formula & symmetry & system & theory & remark & result \\
\hline
monoclinic HfO2 & P21/c & F on O's site next to Y on Hf's site, charge -1, spin 1/2, on the O site with 3 Hf at a mean 2.08 Å, about C1 symmetry, nucleus: F with 2 Hf at 2.16 to 2.22 Å, 1 Y at 2.24 Å and 1 O at 2.47 Å, part of the defect, 2.16 Å from the atom with the most spin & r²SCAN on HSE06 geometries & in a test radical the isotropic part was over 25% off the all-electron value & isotropic ¹⁹F hyperfine coupling a 17.3 MHz; axial ¹⁹F hyperfine coupling b (A∥ = a + 2b) 6.07 MHz \\
alpha-Al$_{2}$O$_{3}$ & No. 167 & F–Zr complex (F$_{\mathrm{O}}$–Zr$_{\mathrm{Al}}$), charge -1, spin 1/2, about C1 symmetry, nucleus: F with 1 Al at 1.73 Å and 1 Zr at 2.11 Å, part of the defect, 2.11 Å from the atom with the most spin & r²SCAN on HSE06 geometries & in a test radical the isotropic part was over 25% off the all-electron value & isotropic ¹⁹F hyperfine coupling a 101 MHz; axial ¹⁹F hyperfine coupling b (A∥ = a + 2b) 56.7 MHz \\
alpha-quartz GeO2 & P3121 & Al on Ge's site next to F on O's site, charge -1, spin 1/2, about C1 symmetry, nucleus: F with 1 Al at 1.73 Å, part of the defect, 2.29 Å from the atom with the most spin & PBEsol on HSE06 geometries & this charge is never the stable one; in a test radical the isotropic part was over 25% off the all-electron value & isotropic ¹⁹F hyperfine coupling a 661 MHz; axial ¹⁹F hyperfine coupling b (A∥ = a + 2b) 161 MHz \\
ZrHfO$_{4}$ & No. 7 & F–Sr complex (F$_{\mathrm{O}}$–Sr$_{\mathrm{Hf}}$), polar orthorhombic phase, Hf and Zr in alternate (001) planes, charge 0, spin 1/2, on the O site with 2 Hf and 1 Zr at a mean 2.11 Å, about C1 symmetry, nucleus: F with 1 Zr at 2.15 Å, 1 Hf at 2.17 Å, 1 Sr at 2.25 Å and 1 O at 2.35 Å, part of the defect, 5.23 Å from the atom with the most spin & DD-PBE0 on HSE06 geometries & this charge is never the stable one; the defect's images may have set the spin's place & isotropic ¹⁹F hyperfine coupling a -0.28 MHz; axial ¹⁹F hyperfine coupling b (A∥ = a + 2b) 2.24 MHz; net spin on the atom (in its Voronoi cell) 0.001 electrons \\
4H-SiC & P63mc & Si on C's site next to interstitial F, 4H polytype, charge 0, spin 1/2, on the hexagonal site of C, about Cs symmetry, nucleus: F with 4 Si at 1.90 to 2.07 Å, part of the defect, 1.9 Å from the atom with the most spin & DD-PBE0 on HSE06 geometries & this charge is never the stable one & isotropic ¹⁹F hyperfine coupling a 317 MHz; axial ¹⁹F hyperfine coupling b (A∥ = a + 2b) 140 MHz; net spin on the atom (in its Voronoi cell) 0.072 electrons \\